Simulation summary

IrAu7 in Fm-3m by PBEsol (remark: without LO-TO splitting) -> ω<sub>max</sub>(Γ) 167 cm-1
Ti<sub>2</sub>Mo<sub>2</sub>C<sub>3</sub> in #166 by HSE06 -> D(E) averaged from about 0.2 eV below to about 0.2 eV above E<sub>F</sub> 0.442 states/eV per atom
TiNb in #25 by BEEF-vdW -> D(E) averaged from about 0.2 eV below to about 0.2 eV above E<sub>F</sub> 1.896 states/eV per atom
GeSiC<sub>3</sub> in #160 by r²SCAN+rVV10 -> length of lattice vector a 2.850 angstrom, lattice constant c 44.70 angstrom, density 4.332 g/cm3, average distance from each atom to its closest neighbor 1.767 angstrom
NiAg<sub>2</sub>CuIn<sub>2</sub> in #156, -3% biaxial strain in the (0001) plane by PBEsol+DMFT -> theoretical band gap E<sub>g</sub> 0.0 eV
CH3GeNO in Pnma, at 2 GPa by DD-r²SCANH -> theoretical lowest direct band-gap energy E<sub>dir</sub> 8.517 eV
C<sub>7</sub>H<sub>10</sub>N<sub>2</sub>O<sub>2</sub> in #2, at 6 GPa by r²SCAN+D3(BJ) (remark: doubtful: two programs disagree under rVV10) -> length of lattice vector a 5.725 angstrom
Ge<sub>2</sub>N<sub>2</sub>O in #36, +3.38% shear strain between [100] and [010] by r2SCAN -> m<sub>e</sub>* 0.32 m_0
WSe2 in P-6m2, at 1.5 GPa by HSEsol -> theoretical lowest direct band-gap energy E<sub>dir</sub> 1.974 eV; vs observed: WSe2 (2H, P63/mmc) at ambient pressure: smallest direct gap = 1.71 eV (77 K, A exciton transition energy, exciton binding not added)
CsK<sub>2</sub>Au<sub>3</sub>C<sub>6</sub> in #12 by HSE06 -> V/N 27 Å3/atom
SrMoF6 in R-3 by vdW-DF-C09 -> D(E) averaged from about 0.2 eV below to about 0.2 eV above E<sub>F</sub> 0.974 states/eV per atom, DOS spin polarization near E<sub>F</sub> 100 %, highest spin moment of any atom 1.544 Bohr magnetons
Cd3Zn3Se5Te in P3m1, +1.6% biaxial strain in the (0001) plane, other dimensions held by MS-PBEl -> m<sub>e</sub>* 0.09 m_0
ordered Mg<sub>0.5</sub>Zn<sub>0.5</sub>O in #156 by rigid-ion Morse (force field) -> total-energy difference E − E_Pna21 1.77 meV atom⁻¹
MgTaRu<sub>2</sub> in #225 by AM05 -> D(E) averaged from about 0.2 eV below to about 0.2 eV above E<sub>F</sub> 0.747 states/eV per atom, mean carrier speed at the Fermi energy 4.122 10⁵ m/s
CsKGe2H6 in Pm by PBEsol -> harmonic mean of the directional hole effective masses 1.228 m_0, Hill shear modulus 6.37 GPa, aggregate Young's modulus Y (VRH) 16.22 GPa, ν<sub>H</sub> 0.273, longitudinal acoustic velocity (polycrystalline average) 2.646 km/s
SnHfSSe3 in Pm by r²SCAN+rVV10 -> density 6.178 g/cm3, average distance from each atom to its closest neighbor 2.615 angstrom, length of lattice vector a 6.162 angstrom, b lattice parameter 3.737 angstrom, lattice constant c 6.614 angstrom, interaxial angle β in the conventional cell 91.99 deg
IrTe<sub>6</sub>Br<sub>3</sub> in #167, +0.75% uniaxial strain along [0001] by HSE06@PBE -> theoretical lowest direct band-gap energy E<sub>dir</sub> 1.726 eV
WPt4S7Se3 in P3m1 by r²SCAN+rVV10 -> V/N 20 Å3/atom
Bi<sub>8</sub>Te<sub>3</sub> in #166, at 8 GPa by r2SCAN -> theoretical band gap E<sub>g</sub> 0.0 eV
silver aluminum selenide (AgAlSe<sub>2</sub>) in #40, on the lattice of AgGaSe2 by HSE06 -> theoretical lowest direct band-gap energy E<sub>dir</sub> 0.535 eV; vs observed: unstrained AgAlSe2 (chalcopyrite, I-42d): band gap = 2.55 eV
copper(II) hexafluorozirconate (CuZrF<sub>6</sub>) in #163 by r2SCAN -> D(E) averaged from about 0.4 eV below to about 0.4 eV above E<sub>F</sub> 0.335 states/eV per atom, DOS spin polarization near E<sub>F</sub> -100 %, highest spin moment of any atom 0.807 Bohr magnetons
Tl<sub>2</sub>SeCl<sub>4</sub>Br<sub>2</sub> in #139, +3% biaxial strain in the (001) plane by PET-OMat-S (machine-learned potential) -> total energy per atom referenced to zero strain 2.806 meV atom⁻¹, avg. in-plane stress (+ = tension) 0.458 GPa
WSnSSe<sub>3</sub> in #8 by rev-vdW-DF2 -> E<sub>form</sub> -0.3 eV atom⁻¹
Au2Pb5 in R-3m, at 0.5 GPa by r²SCAN+SOC -> D(E) averaged from about 0.2 eV below to about 0.2 eV above E<sub>F</sub> 0.485 states/eV per atom
magnesium boron nitride (Mg<sub>3</sub>BN<sub>3</sub>) in #123, +1.5% biaxial strain in the (100) plane by r2SCAN -> theoretical band gap E<sub>g</sub> 0.6 eV
La<sub>2</sub>CoPtC in #123 by HSE06 (remark: without LO-TO splitting) -> ω<sub>max</sub>(Γ) 763 cm-1
Cd<sub>7</sub>Sn<sub>2</sub> in #162 by PBEsol -> E<sub>form</sub> 0.0 eV atom⁻¹
Ba<sub>2</sub>Pt<sub>2</sub>Pd<sub>2</sub>P<sub>3</sub> in #119 by PBEsol -> E<sub>form</sub> -0.9 eV atom⁻¹
RbKNaP in P63mc by r2SCAN -> min. optical phonon freq. at Γ (imag. as negative) 53.62 cm-1
VGa<sub>2</sub> in #180 by MACE-MPA-0 (machine-learned potential) -> V/N 15 Å3/atom
CuSnOS in #129 by rev-vdW-DF2 -> E<sub>form</sub> -0.6 eV atom⁻¹
CrPt<sub>5</sub> in #123 by optB88-vdW -> D(E) averaged from about 0.2 eV below to about 0.2 eV above E<sub>F</sub> 1.285 states/eV per atom, DOS spin polarization near E<sub>F</sub> 7.45 %, highest spin moment of any atom 0.753 Bohr magnetons